Calculated properties

α-Al₂O₃ in R3̄c, F incorporated on the O sublattice neighboring Ca incorporated on the Al sublattice, Q = +2, S = 1, ~C1 / r2SCAN on HSE06 geometries / total spin population on the Al atoms: -0.03 electrons / total spin population on the Ca atoms: 0.03 electrons / total spin population on the F atoms: 0.00 electrons / total spin population on the O atoms: 2.00 electrons